Simulation summary

r2SCAN meta-GGA predicts that monoclinic Na<sub>2</sub>BeSiSe<sub>4</sub> (Pc) has a ρ<sub>calc</sub> of 3.53 g cm⁻³, a ΔE vs. competing phases of 41 meV per atom and an energy of cohesion of 3.55 eV per atom.
DFT (PBEsol) gives a (0 0 1)-oriented surface of tetragonal Ba<sub>5</sub>Pt<sub>2</sub>Ga<sub>2</sub>O<sub>5</sub> (I4/mmm) a surface energy σ of 0.43 J/m^2.
the study of doping limits (r2SCAN, against HSE06's band edges) gives LiP3H2 (P6122) a p-type pinning level E<sub>pin</sub> − E<sub>VBM</sub> of 0.64 eV.
HSE06 hybrid DFT gives triclinic Bi<sub>2</sub>Cr<sub>5</sub>O<sub>18</sub> (P1) a calculated E<sub>g</sub> (direct) of 3.01 eV and a calculated E<sub>g</sub>^SOC of 2.87 eV.
r2SCAN+D4 predicts that Sc6NbTe7I7 (R32) has an energy barrier for interlayer sliding of 0.14 meV/Å^2 and a barrier height for layer gliding (at the higher-barrier gap where there are two) of 0.23 meV/Å^2.
r2SCAN meta-GGA predicts that V4RuAu2 (I4/mmm) has a net magnetization of 0.00 μ_B/atom.
r2SCAN meta-GGA predicts that the (012) surface of MgAl6SiP8 (Pm) has a surface energy σ of 0.91 J/m^2.
r2SCAN+rVV10 gives rhombohedral Ga<sub>2</sub>GeSiSe<sub>2</sub> (R3m) a calculated band gap E<sub>g</sub> of 0.93 eV.
HSE06 hybrid DFT gives rhombohedral LiY<sub>2</sub>SbO<sub>6</sub> (R3) a calculated E<sub>g</sub> (direct) of 5.58 eV.
r2SCAN meta-GGA predicts that rhombohedral In<sub>5</sub>As<sub>4</sub>P (R3m) has a net magnetization of 0.00 μ_B/atom.
r2SCAN meta-GGA gives tetragonal Ba<sub>3</sub>Lu<sub>2</sub>O<sub>6</sub> (I4/mmm) a shear modulus of 43 GPa and an elastic modulus of 111 GPa.
r2SCAN meta-GGA predicts that a neutral missing palladium atom in cubic ScMgPd<sub>2</sub> (Fm-3m) has a change in total cell magnetization due to one vacancy of 0.00 μ_B.
r2SCAN meta-GGA predicts that monoclinic Sc<sub>2</sub>Ga<sub>4</sub>O<sub>9</sub> (C2/m) has a formation energy per atom of -2.67 eV per atom.
r2SCAN+rVV10 predicts that rhombohedral Ta<sub>7</sub>TeS<sub>13</sub> (R3) (remark: the magnetic order is undecided) has a net magnetization of 0.22 μ_B/atom.
r2SCAN+rVV10 gives a (0 0 1)-oriented surface of monoclinic CoNb<sub>4</sub>S<sub>9</sub> (Cm) a surface energy σ of 0.12 J/m^2.
r2SCAN+rVV10, for its lowest face predicts that monoclinic CsRbWMo<sub>2</sub>Tc<sub>3</sub>Sb<sub>3</sub>Se<sub>3</sub> (P2<sub>1</sub>/m) has a γ<sub>s</sub> of 0.26 J/m^2 and a surface IP of 3.26 eV.